[r2SCAN] Zr at the Mo(110)/TiN(111) coincidence interface with N-terminated TiN, solute at the most compressed of the Mo sites, 0.98 nm² of interface per solute, matching 14:13 surface unit cells, rotated 0.8°, TiN at 0.2% and -2.7% strain (remark: not checked against measurements; an idealized interface, with no sites tried inside the TiN): segregation energy relative to a substitutional site in bulk Mo (negative = favorable segregation) = -1.39 eV
[r2SCAN] Ge-doped Σ19 (116)[1-10] symmetric tilt grain boundary in bcc Mo, most favorable interstitial site, 1 solute per 0.61 nm² of boundary (remark: this method missed its lab check): segregation energy relative to a substitutional site in bulk Mo (negative = favorable segregation) = -0.57 eV